Relaxed structures from a DFT study of these cases:
- solid C10H30O11Si8 (SMILES C[Si]1(C)O[Si]2(C)O[Si]3(C)O[Si](C)(C)O[Si]4(C)O[Si](C)(O2)O[Si](C)(O1)O[Si](C)(O3)O4); molecular crystal
- gaseous C10H30O11Si8 (SMILES C[Si]1(C)O[Si]2(C)O[Si]3(C)O[Si](C)(C)O[Si]4(C)O[Si](C)(O2)O[Si](C)(O1)O[Si](C)(O3)O4)

They can include metastable forms, forms that only their symmetry keeps from distorting, and reference structures, such as a clean host or a free molecule. Many lattices were held, and may come from another functional.

The crystal (C10H30O11Si8), relaxed in rev-vdW-DF2 with the lattice free:
{"group": "Pnna", "cell": {"a": 16.726, "b": 35.293, "c": 8.41}, "sites": [["C", "8e", 0.0329, 0.2214, 0.4422], ["C", "8e", 0.0458, 0.0488, 0.899], ["C", "8e", 0.0571, 0.6164, 0.96], ["C", "8e", 0.0776, 0.67, 0.5544], ["C", "8e", 0.0946, 0.0257, 0.3403], ["C", "8e", 0.1061, 0.1482, 0.7907], ["C", "8e", 0.1345, 0.1382, 0.1529], ["C", "8e", 0.1661, 0.5815, 0.3744], ["C", "8e", 0.1841, 0.6997, 0.1533], ["C", "8e", 0.2412, 0.6038, 0.9639], ["H", "8e", 0.0007, 0.1045, 0.4212], ["H", "8e", 0.0019, 0.5276, 0.3839], ["H", "8e", 0.0198, 0.1933, 0.4926], ["H", "8e", 0.0236, 0.7374, 0.9341], ["H", "8e", 0.0251, 0.6855, 0.5989], ["H", "8e", 0.031, 0.0257, 0.3746], ["H", "8e", 0.0332, 0.0725, 0.8179], ["H", "8e", 0.0405, 0.1481, 0.8028], ["H", "8e", 0.0429, 0.0594, 0.0221], ["H", "8e", 0.0547, 0.6201, 0.0901], ["H", "8e", 0.0562, 0.2173, 0.3208], ["H", "8e", 0.0647, 0.6446, 0.906], ["H", "8e", 0.0697, 0.1347, 0.1715], ["H", "8e", 0.0747, 0.6404, 0.596], ["H", "8e", 0.0751, 0.6699, 0.4234], ["H", "8e", 0.1007, 0.0122, 0.2227], ["H", "8e", 0.1017, 0.5829, 0.3489], ["H", "8e", 0.1145, 0.0554, 0.3297], ["H", "8e", 0.1197, 0.7038, 0.1758], ["H", "8e", 0.1222, 0.165, 0.6852], ["H", "8e", 0.1262, 0.1189, 0.7701], ["H", "8e", 0.1597, 0.1514, 0.2607], ["H", "8e", 0.161, 0.1098, 0.1386], ["H", "8e", 0.1897, 0.6107, 0.3801], ["H", "8e", 0.1954, 0.5664, 0.276], ["H", "8e", 0.1969, 0.6691, 0.156], ["H", "8e", 0.2108, 0.0842, 0.5716], ["H", "8e", 0.2171, 0.7132, 0.2515], ["H", "8e", 0.2454, 0.6083, 0.093], ["H", "8e", 0.2485, 0.1311, 0.5963], ["O", "4c", 0.25, 0, 0.4254], ["O", "4d", 0.0751, 0.25, 0.75], ["O", "8e", 0.1234, 0.2111, 0.0086], ["O", "8e", 0.1248, 0.5434, 0.9932], ["O", "8e", 0.1407, 0.5784, 0.7102], ["O", "8e", 0.153, 0.0212, 0.6603], ["O", "8e", 0.1541, 0.5128, 0.5535], ["O", "8e", 0.1738, 0.6949, 0.816], ["O", "8e", 0.1745, 0.7362, 0.5496], ["O", "8e", 0.1915, 0.2226, 0.5671], ["O", "8e", 0.2163, 0.0565, 0.9058], ["O", "8e", 0.2474, 0.6685, 0.5549], ["Si", "8e", 0.1072, 0.2466, 0.5654], ["Si", "8e", 0.1416, 0.5847, 0.9056], ["Si", "8e", 0.1441, 0.0276, 0.8522], ["Si", "8e", 0.1548, 0.1673, 0.9728], ["Si", "8e", 0.1567, 0.0001, 0.487], ["Si", "8e", 0.171, 0.6929, 0.6204], ["Si", "8e", 0.1863, 0.5568, 0.5633], ["Si", "8e", 0.2114, 0.7209, 0.9598]]}

A free molecule (10 C, 30 H, 11 O and 8 Si atoms), relaxed in rev-vdW-DF2:
59
pbc="F F F"
H 3.244 1.696 -3.198
H 3.844 1.924 -1.536
H 2.607 3.025 -2.198
H -2.434 -3.848 -1.702
H -3.485 -2.879 -0.638
H -2.255 -3.961 0.067
H -1.075 -0.199 -5.032
H -1.499 1.531 -4.97
H -2.747 0.297 -4.664
H 2.413 -3.358 -3.068
H 2.596 -4.447 -1.668
H 3.852 -3.233 -2.023
H 2.01 2.911 2.507
H 0.508 3.851 2.698
H 1.543 4.111 1.272
H -2.945 -0.426 3.154
H -1.674 -0.751 4.359
H -2.307 -2.079 3.354
H -3.914 4.264 -1.659
H -2.208 4.777 -1.687
H -3.156 4.924 -0.187
H -3.376 0.663 0.672
H -4.679 1.67 -0.008
H -3.818 2.204 1.459
H 3.68 -3.644 3.069
H 1.998 -4.218 2.958
H 2.479 -3.126 4.28
H 2.964 0.432 1.821
H 4.273 -0.591 2.464
H 2.99 -0.003 3.554
O 0.301 0.981 -2.503
O -1.568 -0.894 -2.055
O 2.161 -0.681 -1.533
O 0.274 -2.508 -0.974
O 1.219 1.258 0.003
O -1.315 -1.003 0.578
O -0.35 0.93 2.117
O -2.212 1.704 -1.959
O 2.441 -2.313 0.574
O -1.012 2.725 0.226
O 0.582 -1.58 2.381
C 2.951 1.98 -2.177
C -2.465 -3.272 -0.765
C -1.688 0.55 -4.509
C 2.768 -3.422 -2.028
C 1.157 3.348 1.966
C -2.036 -1.012 3.353
C -2.982 4.293 -1.072
C -3.696 1.7 0.488
C 2.629 -3.353 3.213
C 3.196 -0.372 2.536
Si 1.621 0.865 -1.54
Si -1.235 -1.893 -0.801
Si -1.282 0.587 -2.707
Si 1.888 -2.198 -0.96
Si 0.222 2.042 1.049
Si -0.739 -0.668 2.081
Si -2.447 2.581 -0.58
Si 2.188 -1.892 2.15
